Within MGGAC, NiAs-type AlP is found to have a density of states N(E) averaged over approximately EF ± 0.2 eV of 0.072 states/eV per atom.
Within r²SCAN, InVSe2 (#187) is found to have a density of states N(E) averaged over approximately EF ± 0.2 eV of 0.556 states/eV per atom and an average vF of 3.542 10⁵ m/s.
The (110) surface of ZrNiCuAl (F-43m) (8.6 Å film) was studied in vdW-DF-cx, where its density of states N(E) averaged over approximately EF ± 0.2 eV equals 0.662 states/eV per atom.
Within r2SCAN+D3(BJ), a nanosheet of CuClI (#12) (2-layer slab) is found to have a density of states N(E) averaged over approximately EF ± 0.2 eV of 0.626 states/eV per atom.
A thin film exposing the (110) face of CrMnIrSi (≈8 Å thick, Cr → Ti substitution at the outermost Cr sites) was studied in SOGGA (remark: doubtful), where its density of states N(E) averaged over approximately EF ± 0.2 eV equals 0.807 states/eV per atom, its spin polarization near the Fermi level equals 6.87 % and its largest atomic spin magnetic moment equals 2.898 μ_B.
Within HISS, Ag7Cu3(1 1 0) (#123) (8.1 Å thick film) is found to have a density of states N(E) averaged over approximately EF ± 0.2 eV of 0.253 states/eV per atom.
Ba2Ag(1 0 0) (#139) (12.2 Å thick film) was studied in N12, where its density of states N(E) averaged over approximately EF ± 0.2 eV equals 1.019 states/eV per atom.
TaRhSi(1 0 0) (#62) (9.5 Å thick film) was studied in LDA, where its density of states N(E) averaged over approximately EF ± 0.2 eV equals 0.443 states/eV per atom.
Within GGA-PBEsol, the (110) surface of SrMg3La2 (P4/mmm) (8.4 Å film) (remark: doubtful) is found to have a density of states N(E) averaged over approximately EF ± 0.2 eV of 1.176 states/eV per atom.
Within GGA-PBEsol, a (10-10) film of Fe6Co5Ni (about 10 Å thick ({211} on the underlying cubic axes), with Pt for the outermost Fe) is found to have a density of states N(E) averaged over approximately EF ± 0.2 eV of 0.887 states/eV per atom, a spin polarization near the Fermi level of -63.49 % and a largest atomic spin magnetic moment of 2.848 μ_B.
Within r2SCAN+rVV10, La3FeAl3Si2 (#189) is found to have a density of states N(E) averaged over approximately EF ± 0.2 eV of 0.540 states/eV per atom.
CaSc2Pd2 (P4/mbm) was studied in GGA-PBEsol (remark: doubtful), where its density of states N(E) averaged over approximately EF ± 0.2 eV equals 0.786 states/eV per atom.
The (100) surface of CoAl3 (P42/mnm) (12.4 Å film) was studied in GGA-PBEsol, where its density of states N(E) averaged over approximately EF ± 0.2 eV equals 0.481 states/eV per atom.
Ti4Nb2CN5(1 0 0) (#12) (9.1 Å thick film) was studied in HSE06, where its density of states N(E) averaged over approximately EF ± 0.2 eV equals 0.338 states/eV per atom.
A thin film exposing the (110) face of ScPtSn (≈9 Å thick, Pt → Au substitution at the outermost Pt sites) was studied in rMS-RPBEl, where its density of states N(E) averaged over approximately EF ± 0.2 eV equals 0.855 states/eV per atom.
The (010) surface of Sc2Fe2CSn2 (C2/m) (5.1 Å film) was studied in r²SCAN, where its density of states N(E) averaged over approximately EF ± 0.2 eV equals 0.491 states/eV per atom, its spin polarization near the Fermi level equals -36.52 % and its largest atomic spin magnetic moment equals 2.200 μ_B.
HfTiNbSn(1 1 0) (#99) (12.3 Å thick film) was studied in r2SCAN+SOC, where its density of states N(E) averaged over approximately EF ± 0.2 eV equals 0.926 states/eV per atom.
TiVSi4(0 0 1) (#12) (7.1 Å thick film) was studied in GGA-PBEsol, where its density of states N(E) averaged over approximately EF ± 0.2 eV equals 0.398 states/eV per atom.
YB(1 0 0) (#63) (3.5 Å thick film) was studied in r²SCAN (remark: doubtful), where its density of states N(E) averaged over approximately EF ± 0.2 eV equals 0.505 states/eV per atom.
Within r²SCAN, a (11-20) film of BaSrPtSi (about 11 Å thick (on the ordered crystal's own axes), with K for the outermost Ba) is found to have a density of states N(E) averaged over approximately EF ± 0.2 eV of 0.665 states/eV per atom.
Within r²SCAN, MgNbZn2(1 1 0) (#123) (6.2 Å thick film) (remark: doubtful) is found to have a density of states N(E) averaged over approximately EF ± 0.2 eV of 0.640 states/eV per atom.
Sc4IrCoNi2 (R-3m) was studied in GGA-PBEsol, where its density of states N(E) averaged over approximately EF ± 0.2 eV equals 0.609 states/eV per atom, its VRH shear modulus G equals 51.37 GPa, its polycrystalline Young's modulus (Hill) equals 136.9 GPa, its elastic tensor component C11 equals 212.0 GPa, its elastic tensor component C12 equals 104.1 GPa and its elastic tensor component C13 equals 94.05 GPa.
BaCuMnSe3(1 1 0) (#63) (7.6 Å thick film) was studied in r²SCAN, where its density of states N(E) averaged over approximately EF ± 0.2 eV equals 0.293 states/eV per atom, its spin polarization near the Fermi level equals 98.59 % and its largest atomic spin magnetic moment equals 4.183 μ_B.
L12 Pt3In (#221) was studied in PBEsol+SOC, where its density of states N(E) averaged over approximately EF ± 0.2 eV equals 0.738 states/eV per atom and its average vF equals 3.269 10⁵ m/s.
The (010) surface of Ca2LaIr (Pnma) (14.4 Å film) was studied in r²SCAN, where its density of states N(E) averaged over approximately EF ± 0.2 eV equals 0.766 states/eV per atom.
Within r²SCAN, a (101) film of Mg2Pt4Pd2B (about 9 Å thick ({111} on the underlying cubic axes), with Hg for the outermost Mg) (remark: doubtful) is found to have a density of states N(E) averaged over approximately EF ± 0.2 eV of 0.502 states/eV per atom.
Ba2AgO4(0 0 1) (#139) (12.9 Å thick film) was studied in r²SCAN, where its density of states N(E) averaged over approximately EF ± 0.2 eV equals 0.144 states/eV per atom.
Within HISS, TaNbCrFe (#99) is found to have a density of states N(E) averaged over approximately EF ± 0.2 eV of 0.452 states/eV per atom, a spin polarization near the Fermi level of -6.54 % and a largest atomic spin magnetic moment of 2.474 μ_B.
VNi2Al(1 1 0) (#123) (3.7 Å thick film) was studied in HSE06 (remark: doubtful: the cells may be in different spin or electronic states, so their differences needn't come from the stated change), where its density of states N(E) averaged over approximately EF ± 0.2 eV equals 0.312 states/eV per atom.
Zr4GaSi(1 0 1) (#124) (8.3 Å thick film) was studied in HSE06, where its density of states N(E) averaged over approximately EF ± 0.2 eV equals 0.675 states/eV per atom.
Within BLYP, Pt2Zn4AlSi(11-20) (#187) (10.4 Å thick film) is found to have a density of states N(E) averaged over approximately EF ± 0.2 eV of 0.265 states/eV per atom.
Within r2SCAN+SOC, PtIn5(1 0 0) (#140) (10.5 Å thick film) is found to have a density of states N(E) averaged over approximately EF ± 0.2 eV of 0.464 states/eV per atom.